## (010) beta-PtI2 surface, 17.0 Å thin film
DFT-PBEsol results
ionization energy: 5.53 eV

## As2Se3, neutral Se_{As} in a sheet, 30-atom host supercell
DFT-PBEsol results
remark: doubtful
ionization energy: 4.94 eV

## WS2, neutral V_{S} in a sheet, 36-atom host supercell
DFT (LDA) results
ionization energy: 5.97 eV

## (001) monoclinic ZrO2 surface, 7.8 Å thin film
HSE06@PBE results
ionization energy: 8.37 eV

## HfTiO4 in Pmma, (100) surface, 5.8 Å film
WC results
ionization energy: 6.60 eV

## Al2PAs in R3m, (11-20) surface, 11.8 Å film
RPBE results
ionization energy: 5.43 eV

## (11-20) ilmenite-type KSbO3 surface, 8.2 Å thin film
DFT-PBE results
ionization energy: 6.19 eV

## (110) zinc-blende InN surface, 7.1 Å thin film
DFT-PBE results
ionization energy: 5.27 eV

## (11-20) BiSb surface in R3m, No. 160, 9.0 Å thin film
HSE06@PBE results
ionization energy: 4.47 eV

## Sb2Ge3O9 in P63/m, No. 176, free-standing 2D crystal, 2 layers thick
r²SCAN+rVV10 results
ionization energy: 5.89 eV

## (11-20) Al2InYN4 surface in R3m, No. 160, 4.7 Å thin film
DFT-PBE results
ionization energy: 4.13 eV

## (11-20) Al2AsBi surface in P3m1, No. 156, 8.6 Å thin film
LAK results
ionization energy: 4.80 eV

## (010) Au2S3 surface in Fdd2, No. 43, 3.5 Å thin film
PBE+D4 results
ionization energy: 5.33 eV

## (001) NbLaO4 surface in I41/a, No. 88, 5.7 Å thin film
PBE0@PBE results
ionization energy: 8.33 eV

## AgBiAsI in P3m1, (11-20) surface, 8.5 Å film
WC results
ionization energy: 5.23 eV

## (110) thortveitite-type In2Si2O7 surface, 15.6 Å thin film
PW91 results
ionization energy: 7.24 eV

## Ta2O5 in Pmmn, (010) surface, 13.1 Å film
HSE06@PBE results
ionization energy: 6.85 eV

## (11-20) Ga2In3As3Sb2 surface in R3m, No. 160, 4.3 Å thin film
DFT-PBEsol results
ionization energy: 5.02 eV

## (101) Bi2O2Te surface in I4/mmm, No. 139, 3.8 Å thin film
DFT-r2SCAN results
ionization energy: 4.70 eV

## ZnTe, (10-10) slab, about 11 Å thick, with sulfur in place of the outermost tellurium
DFT-PBEsol results
ionization energy: 5.42 eV

## (110) zinc-blende InP surface in F-43m, No. 216, 8.4 Å thin film
DFT-PBE results
ionization energy: 5.24 eV
lab value: ionisation energy = 5.69 eV ((110) face, photothreshold)

## (010) wolframite-type TaInO4 surface, 11.6 Å thin film
PW91 results
ionization energy: 7.01 eV

## InAlO3 in R3c, (11-20) surface, 5.2 Å film
DFT-PBE results
ionization energy: 6.35 eV

## (010) Al2GaSb3 surface in Imm2, No. 44, 19.6 Å thin film
DFT (LDA) results
ionization energy: 4.74 eV